DFT results

Formula & Space group & Method & Mean electron mass [m_e] \\
\hline
Ga$_{3}$Al$_{2}$BN$_{6}$ & P3m1 & r2SCAN & 0.29 \\
PbCd$_{5}$Se$_{6}$ & C2/m & r2SCAN & 0.22 \\
KMgBN2 & I-4m2 & r2SCAN & 0.46 \\
LiInF$_{4}$ & Cmmm & TASK & 0.75 \\
GaAl$_{4}$As$_{3}$Sb$_{2}$ & R3m & PBEsol & 0.09 \\
CdMg$_{7}$S$_{5}$Se$_{3}$ & P3m1 & N12 & 0.30 \\
In$_{3}$GaAlAs$_{5}$ & R3m & r2SCAN+D4 & 0.04 \\
Al$_{2}$TeSe$_{4}$ & I4/m & r2SCAN & 0.72 \\
ZnPb$_{4}$SSe$_{4}$ & Imm2 & HISS & 0.23 \\
CsKTe & F$\bar{4}$3m & PBEsol & 0.31 \\
half-Heusler TiIrAs & - & mBEEF & 0.21 \\
CaNbNO2 & I4cm & HISS & 0.65 \\
Sr$_{2}$AgAuO$_{4}$ & C2/m & TM & 0.32 \\
K$_{2}$N$_{3}$Br & P4/mbm & mBEEF & 0.80 \\
Na$_{2}$InGaSe$_{4}$ & I$\bar{4}$2m & PBEsol & 0.16 \\
KRbI$_{2}$O$_{6}$ & Pm & r2SCAN & 0.49 \\